Simulation summary

Compound	System	Method	Remark	Initial-state O 1s binding-energy shift (relative to its element's mean in the defect-free film) [eV]	Initial-state O 1s binding-energy shift (relative to the same atom without the defect) [eV]
a-InGaZnO₄ (low density, 5.24 g/cc)	O atom (bonded to 1 In and 2 Ga; 3.51 Å from the defect) at interstitial H (charge -1; as a hydroxyl; nearest metals Ga at 2.4 Å, Zn at 2.5 Å, Ga at 3.1 Å, Ga at 3.6 Å and Zn at 3.6 Å)	DFT (r2SCAN)	not checked against measurements; a learned potential made the glass; it may ionize in a larger cell; metals trap two of the electrons, and in HSE06 such forms are almost never as stable as charge +1; includes a lasting rearrangement of the glass; without the cell's charged background, about 0.2 eV higher per unit of positive charge; with the core hole its sign may differ	-0.42	-0.03